Simulation summary

formula	symmetry	case	method	remark	heat of formation [eV atom⁻¹]
TaBiBa2O6	Amm2	-	r2SCAN+rVV10	-	-2.70
ZnZr2	I4/mmm	-	MACE-MPA-0 (machine-learned potential)	-	-0.20
AlAgSSe	R3m	-	LDA	-	-0.57
AuLi2KO2	I4mm	-	SevenNet-0 (machine-learned potential)	-	-1.27
WTaS3Se	P3m1	-	LDA	-	-1.02
ordered Mg0.5Zn0.5Al2O4	F-43m	-	PBE+D3	doubtful: it includes the strain energy of another functional's geometry	-2.86
MoTiSe2Te2	-	sheet	PBEsol	-	-0.57
GaIn5SbAs5	Cm	-	PBEsol	-	-0.16